Calculated properties

Calculations on As_Si-C_i in diamond cubic elemental silicon (charge -1, Cs symmetry, local vibrational mode: the 2nd highest of 2, mainly a stretch of As-C) with HSE06 at r²SCAN's lattice yield a harmonic vibrational frequency (64-site supercell, single k-point) of 754 1/cm.

Calculations on C on Si's site next to Ge on Si's site in beta-Si3N4 (space group P63/m) (charge -1, C1 symmetry, local vibrational mode: the only one found about its light atoms, mostly of atoms other than the defect's C, in a phonon gap) with PBEsol at r²SCAN's lattice (remark: its lab check passed, but had no case like this; the defect has a further local mode, which wasn't calculated) yield a vibrational frequency in the harmonic approximation of 798 1/cm.

Calculations on the band of the O-H stretch of weakly hydrogen-bonded OH bonded to Si (2 modes per cell) at the reacting site before the step O-H* + SiMe3Cl → O-SiMe2Cl* + CH4 on (101)-oriented alpha-cristobalite SiO2 with 4.9 Q3 Si-OH surface sites per nm² (1.6 nm² per periodic cell) with r²SCAN+rVV10 (remark: such values missed their lab check in r2SCAN+rVV10) yield an intensity-weighted harmonic frequency ΣI_iω_i/ΣI_i of 3696 1/cm and a harmonic vibrational frequency upon H-to-D isotopic substitution of 2692 1/cm.